Calculated properties

formula & symmetry & method & compression modulus [GPa] \\
\hline
PdNiGeSi & Pm & MACE-MPA-0 (machine-learned potential) & 137 \\